Simulation summary

formula & symmetry & case & theory & bulk modulus B_0 [GPa] \\
\hline
CsFe2P2 & I4/mmm & - & r²SCAN & 60 \\
intermetallic PdRu8 & I4/mmm, tetragonal & - & GFN1-xTB (tight binding) & 173 \\
intermetallic Pt2Ni3Sn4 & P3m1, trigonal & - & PBEsol & 144 \\
Au2N2C2SO & Pm & on the lattice of Ag2N2C2SO & SevenNet-l3i5+D3(BJ) (machine-learned potential) & 15 \\
D022 VPt3 & I4/mmm & - & PBEsol & 279 \\
Au3CuS2 & I41/amd & - & PET-MAD-S 1.6 (machine-learned potential) & 55 \\
potassium lutetium oxide KLuO2 & P6_3/mmc, hexagonal & under 10 GPa pressure & HSE06 & 132 \\
intermetallic SrNiGa6 & P4/mmm, tetragonal & in the CaNiGa6 lattice & MACE-MPA-0 (machine-learned potential) & 75 \\